DFT results

PBEsol gives a Rb atom occupying a Ba lattice site (site 3 of 3) in Ba4Ta2O9 (space group P63/m) (1/8 substitution) a net spin magnetisation per cell of 1 μ_B and a highest spin moment of any atom of 0.196 μ_B. PBEsol predicts that a neutral Ca interstitial in CaFeTeO6 (space group P312) (27-atom cell) has a net spin magnetisation per cell of 4 μ_B and a highest spin moment of any atom of 1.161 μ_B. AM05+U predicts that a Mn atom occupying a Mg lattice site in MgMoN2 (space group P63/mmc) (25% Mn substitution) has a net spin magnetisation per cell of 5 μ_B and a highest spin moment of any atom of 4.514 μ_B. PBEsol predicts that a neutral Ge vacancy (site 3 of 4) in ordered Si0.5Ge0.5 (space group R3) (supercell size: 48 atoms) (remark: doubtful) has a net spin magnetisation per cell of 0.194 μ_B and a highest spin moment of any atom of 0.016 μ_B.